DFT results

GAM predicts that the (001) surface of TlCO2H (space group Pnna) (8.7 Å film) has an electron affinity χ of 3.10 eV.
PET-MAD-S 1.6 (machine-learned potential) gives a neutral Zr vacancy in Ga<sub>6</sub>ZrMg (space group #123) (32-atom cell, from the pure elements) an E<sub>f</sub> of 2.59 eV.
r2SCAN predicts that Zn<sub>4</sub>TiZr (space group #216) has a DOS near E<sub>F</sub> (about ±0.4 eV) of 0.402 states/eV per atom, a spin polarization near the Fermi level of 2.68 % and a maximum spin magnetic moment on a single atom of 1.490 Bohr magnetons.
r2SCAN gives a neutral As vacancy in FeMnBaAs<sub>2</sub> (space group #119) (25-atom cell, from the pure elements) (remark: doubtful) an E<sub>f</sub> of 2.67 eV.
r2SCAN gives BiInAg (space group #71) a cell volume per atom of 25.0 Å³/atom.
r2SCAN predicts that manganese tetraboride (space group #58) has a DOS near E<sub>F</sub> (about ±0.4 eV) of 0.132 states/eV per atom, a spin polarization near the Fermi level of -11.28 %, a polycrystalline shear modulus in the Voigt-Reuss-Hill approximation of 262.9 GPa, an isotropic Young's modulus in the Voigt–Reuss–Hill (VRH) scheme of 601.8 GPa, a maximum spin magnetic moment on a single atom of 0.698 Bohr magnetons and a ν<sub>H</sub> of 0.144.
PBEsol predicts that the (100) surface of PbTe2 (space group I4/mcm) (10.3 Å film) (remark: doubtful) has an E<sub>vac</sub> − E<sub>F</sub> of 4.60 eV.
PBEsol predicts that an AuMg<sub>2</sub>Ba(11-20) slab (space group #160) (4.8 Å film) has an E<sub>vac</sub> − E<sub>F</sub> of 2.64 eV.
LDA gives the (11-20) surface of BaIr (space group R-3m) (8.7 Å film) a computed band-gap energy of 0.00 eV.
MN15-L gives rhombohedral antimony (space group #166) (remark: doubtful: the k-mesh, or the interpolation on it, may be too coarse) a DOS near E<sub>F</sub> (about ±0.4 eV) of 0.143 states/eV per atom.
r2SCAN predicts that a P_O center (site 4 of 4) in orthorhombic K₂ZnSi₂O₆ (space group C222₁) (1 out of 24) has a substitution energy of 5.82 eV.
BEEF-vdW gives an InAg<sub>2</sub>Zr(110) slab (space group #225) (7.1 Å film) a DOS near E<sub>F</sub> (about ±0.2 eV) of 0.712 states/eV per atom.
PET-OMat-S (machine-learned potential) gives CrW<sub>8</sub> (space group #139) a K<sub>0</sub> of 285 GPa.
PET-OMat-S (machine-learned potential) gives Al<sub>2</sub>PSb (space group #122) a cell volume per atom of 25.0 Å³/atom.
optPBE-vdW gives VCl<sub>2</sub>I (space group #63) a cell volume per atom of 29.1 Å³/atom.
HSE06 gives a Sc<sub>2</sub>SeS(11-20) slab (space group #194) (3.7 Å film) a DOS near E<sub>F</sub> (about ±0.4 eV) of 0.500 states/eV per atom.
PBEsol gives a MoZrN(110) slab (space group #129) (9.0 Å film) an E<sub>vac</sub> − E<sub>F</sub> of 3.73 eV.
PBEsol gives Ag<sub>2</sub>GeTe<sub>3</sub> (space group #36) a lowest q = 0 optical phonon frequency ν<sub>opt</sub> (minus sign if imaginary) of 20.53 cm^-1.
r2SCAN+D3(BJ)-ATM predicts that Mo<sub>2</sub>Sn<sub>2</sub>S<sub>5</sub>Se<sub>3</sub> (space group #8) has a heat of formation of -0.51 eV per atom.
HSE06 predicts that a Na-on-Pb substitution in lead diselenide (space group #140) (1 in 8) has a substitution energy of -0.68 eV.
r2SCAN+rVV10 gives a Zn<sub>2</sub>Ni<sub>6</sub>N(111) slab (space group #225) (16.6 Å film) a DOS near E<sub>F</sub> (about ±0.2 eV) of 0.498 states/eV per atom.
r2SCAN gives a Ni<sub>3</sub>Co<sub>3</sub>Fe(11-20) slab (space group #160) (3.7 Å film) a specific surface energy of 2.45 J m⁻².
PBEsol predicts that ScGa2N3 (space group Cmc21) has a heat of formation of -0.94 eV per atom.
PBEsol predicts that an Au-on-Pd substitution (12-fold site) in CuPd<sub>7</sub>P<sub>2</sub> (space group #69) (1 in 21) (remark: doubtful: it relaxed to a cell whose proportions differ from the given one's by over 8%) has a substitution energy of 0.03 eV.
PBEsol predicts that an Al<sub>4</sub>FeSc<sub>2</sub>Ge<sub>2</sub>(001) slab (space group #139) (9.4 Å film) has a specific surface energy of 0.94 J m⁻².
r2SCAN predicts that a neutral La vacancy in Al<sub>2</sub>Mn<sub>2</sub>LaC (space group #123) (24-atom cell, from the pure elements) (remark: doubtful: the cell may not be fully relaxed) has an E<sub>f</sub> of 2.66 eV.
LDA predicts that the (100) surface of RbMgBi (space group P4/nmm) (9.9 Å film) has an IP of 3.48 eV.
r2SCAN predicts that a Hg-on-Al substitution (next to 8 Al and 4 W) in Al<sub>5</sub>RuW<sub>2</sub> (space group #123) (1 in 20) has an a of 3.824 angstrom, a cell length c of 8.184 angstrom, an average distance from the dopant site to its 12 nearest neighbors of 2.851 angstrom and a volume change per atom of 1.192 %.
SCAN+rVV10 predicts that BiCa<sub>2</sub>F (space group #129) has a reciprocal of the direction-averaged inverse hole effective mass of 0.328 mₑ.
r2SCAN+rVV10 predicts that MoTiW₂Te₈ (space group Pmm2) has an a of 3.574 angstrom, a lattice parameter b of 14.03 angstrom and a cell length c of 6.232 angstrom.
DD-PBE0 gives Re substituting for Mg in MgAl2O4 (space group Cmcm) (1 in 6) (remark: doubtful) a computed largest energy gap near the Fermi level of 3.993 eV.
PBEsol gives a (110) film of Zr2MoCu (about 7 Å thick, with Zn for the outermost Cu) a mean nearest-neighbour distance of 2.784 angstrom, a z<sub>max</sub> − z<sub>min</sub> of the atomic positions of 4.837 angstrom and a minimum distance d<sub>min</sub> from a substitution site to any atom in the rest of the slab of 2.869 angstrom.